Simulation summary

| Crystal | System | Functional | Remark | Result |
|---|---|---|---|---|
| F-terminated α-cristobalite SiO2(101) (4.9 F nm⁻²) | etch step (*O)2SiF2 + HF(g) + HF(g) → (*O)SiF3 + *OH + HF(g) (HF breaking the Si-O back bond, with a second HF as the proton's relay; once the site has reacted with 1 HF), computational cell spanning 1.63 nm² in the surface plane | r2SCAN+rVV10 | - | pre-reaction highest occupied energy level of the slab with respect to vacuum -9.26 eV; position of the slab's lowest empty level prior to reaction, with the vacuum level set to zero -2.27 eV; dipole change Δμ per cell along the outward surface normal (TS minus starting surface) -0.26 e Å |
| amorphous InGaZnO4 (cooled at 3 K/ps) | Ga atom (bonded to 4 O; 3.36 Å from the defect) at an O vacancy holding two H (charge +2; as one H on metal and a hydroxyl; the missing O was bonded to 1 In, 1 Ga and 1 Zn; nearest metals In at 2.0 Å, Ga at 2.0 Å, Zn at 2.5 Å, Zn at 2.9 Å and Ga at 2.9 Å) | HSE06 on r2SCAN geometries | such values missed their lab check; a learned potential made the glass | ⁷¹Ga NMR quadrupolar coupling parameter C_Q -11.2 MHz |